1. hydroxylated monoclinic ZrO2(-111) facet bearing 4.5 bridging OH groups per square nanometer, HfCl4 adsorbed on a full inhibitor layer of butanal (bound by butanal + H* → C4H9O*; 3.0 per nm²), 1.33 nm² supercell: transition-state theory on ωB97M-V//r2SCAN+rVV10 (remark: not checked against measurements; with estimated vibrations) Arrhenius E_des for intact molecular desorption at 250 °C 1.81 eV, log10 of the first-order rate constant for molecular desorption in s⁻¹ at 150 °C -3.3, log10 of the first-order rate constant for molecular desorption in s⁻¹ at 250 °C 0.9, log10 of the first-order rate constant for molecular desorption in s⁻¹ at 350 °C 3.7
2. amorphous Al2O3 with 7.2 OH per nm², TiCl4 adsorbed, 1.11 nm² cell: transition-state theory on ωB97M-V//r2SCAN+rVV10 (remark: not checked against measurements; one patch of a glass that a learned potential made; the slab has a lower form) Arrhenius E_des for intact molecular desorption at 250 °C 1.60 eV, log10 of the first-order rate constant for molecular desorption in s⁻¹ at 150 °C -1.2, log10 of the first-order rate constant for molecular desorption in s⁻¹ at 250 °C 2.4, log10 of the first-order rate constant for molecular desorption in s⁻¹ at 350 °C 4.9, log10 of the first-order rate constant for molecular desorption in s⁻¹ at 450 °C 6.6
3. bare Ru(0001) slab, HfCl4 adsorbed on a full inhibitor layer of 1,2,4-triazole (bound by triazole → C2H3N3*; 3.8 per nm²), less one molecule per cell,, 1.57 nm² supercell: transition-state theory on optB88-vdW//r2SCAN+rVV10 (remark: not checked against measurements; with estimated vibrations) Arrhenius E_des for intact molecular desorption at 250 °C 2.27 eV, log10 of the first-order rate constant for molecular desorption in s⁻¹ at 150 °C -9.5, log10 of the first-order rate constant for molecular desorption in s⁻¹ at 250 °C -4.3, log10 of the first-order rate constant for molecular desorption in s⁻¹ at 350 °C -0.8
4. amorphous Si3N4 film surface with NH2 and NH site densities of 4.3 and 4.3 nm⁻², respectively, RuO4 adsorbed on a full inhibitor layer of HCOOH (bound by HCOOH + NH2* → CHO2* + NH3; 4.3 per nm²), less one molecule per cell,, 1.16 nm² supercell: transition-state theory on HSE06-D3(BJ)//r2SCAN+rVV10 (remark: not checked against measurements; one patch of a glass that a learned potential made; the slab has a lower form; with estimated vibrations) Arrhenius E_des for intact molecular desorption at 250 °C 0.50 eV, log10 of the first-order rate constant for molecular desorption in s⁻¹ at 150 °C 9.4, log10 of the first-order rate constant for molecular desorption in s⁻¹ at 250 °C 10.6, log10 of the first-order rate constant for molecular desorption in s⁻¹ at 350 °C 11.4
5. α-cristobalite SiO2(101) with 4.9 single silanols per nm², RuO4 adsorbed, 1.63 nm² cell: transition-state theory on r2SCAN+rVV10 (remark: not checked against measurements) Arrhenius E_des for intact molecular desorption at 250 °C 0.34 eV, log10 of the desorption prefactor of the molecularly adsorbed species in s⁻¹ at 250 °C 15.1, log10 of the first-order rate constant for molecular desorption in s⁻¹ at 150 °C 11.1, log10 of the first-order rate constant for molecular desorption in s⁻¹ at 250 °C 11.9, log10 of the first-order rate constant for molecular desorption in s⁻¹ at 350 °C 12.4, log10 of the first-order rate constant for molecular desorption in s⁻¹ at 450 °C 12.7
6. bare Mo(110), benzoic acid adsorbed, 1.12 nm² cell: transition-state theory on rev-vdW-DF2//r2SCAN+rVV10 (remark: this method missed its lab check on desorption) Arrhenius E_des for intact molecular desorption at 250 °C 3.84 eV, log10 of the first-order rate constant for molecular desorption in s⁻¹ at 150 °C -25.9, log10 of the first-order rate constant for molecular desorption in s⁻¹ at 250 °C -17.1, log10 of the first-order rate constant for molecular desorption in s⁻¹ at 350 °C -11.2, log10 of the first-order rate constant for molecular desorption in s⁻¹ at 450 °C -6.9
7. bare Co(0001) slab, tricarbonyl(2,3-dimethylbutadiene)ruthenium adsorbed, 0.84 nm² supercell: transition-state theory on optB88-vdW//r2SCAN+rVV10 (remark: not checked against measurements) Arrhenius E_des for intact molecular desorption at 250 °C 2.40 eV, log10 of the first-order rate constant for molecular desorption in s⁻¹ at 150 °C -8.5, log10 of the first-order rate constant for molecular desorption in s⁻¹ at 250 °C -3.0, log10 of the first-order rate constant for molecular desorption in s⁻¹ at 350 °C 0.6, log10 of the first-order rate constant for molecular desorption in s⁻¹ at 450 °C 3.3
8. bare C54-phase TiSi2(001), tetrakis(dimethylamido)hafnium adsorbed on a full inhibitor layer of 3-hexyne (bound by hexyne → C6H9* + H*; 2.6 per nm²), less one molecule per cell,, 1.57 nm² supercell: transition-state theory on rev-vdW-DF2//r2SCAN+rVV10 (remark: not checked against measurements; the slab has a lower form; with estimated vibrations) Arrhenius E_des for intact molecular desorption at 250 °C 1.57 eV, log10 of the first-order rate constant for molecular desorption in s⁻¹ at 150 °C 5.3, log10 of the first-order rate constant for molecular desorption in s⁻¹ at 250 °C 8.9, log10 of the first-order rate constant for molecular desorption in s⁻¹ at 350 °C 11.4